DFT results

When Sr on Hf's site in HfO2 (Pca21) is calculated with r2SCAN meta-GGA, the Sr–O nearest-neighbour bond length for charge +2 is 2.37 Å, the off-center displacement of Sr (charge state +2) is 0.56 Å, the Sr–O nearest-neighbour bond length for charge -1 is 2.31 Å and the off-center displacement of Sr (charge state -1) is 0.15 Å.

We ran r²SCAN ΔSCF on r²SCAN+rVV10 geometries on a surface Al atom (bonded to 3 N, and to N of the adsorbate; 0.1 Å below the adsorbate-free surface's top heavy atom) beside intact adsorbed NF3 on pristine AlN (10-10) facet (coverage 1.08 per nm²) (remark: its lab check passed, but had no case like this; at best metastable, as a reacted form is lower) and found that its binding energy offset of the aluminum 2p3/2 photoemission peak from the substrate's own peak is 0.79 eV, its Al 2p3/2 CLS in the initial-state approximation, relative to the substrate peak is 0.58 eV and its final-state relaxation term in BE(Al 2p3/2) − BE(substrate Al 2p3/2) is 0.21 eV.

When the aqueous cleavage of the Si-Ge bond of Si(OSiH3)(GeH3)2-GeH3 (a cluster model of SiGe under its native oxide) by HF (3 further explicit waters, etchant at 1 mol/L, an alternative to the lowest path found, associative path) is calculated with ωB97M-V/C-PCM//B3LYP-D4 (remark: this method missed its lab check; ωB97M-V's barriers for Ge and SiGe are far above those from measured etch rates), the Gibbs free energy barrier at 25 °C (largest rise from the reactants or any preceding minimum) is 97.7 kJ/mol.

When gaseous Ti(NMe2)3(OMe) is calculated with PBE0-D3(BJ), the Ti-L bond length (L bound through N) is 1.893 Å, the Ti-L bond length (L bound through O) is 1.806 Å, the intrinsic atomic orbital partial charge on the central titanium is 1.36 e and the q_Bader(Ti), central atom is 2.16 e.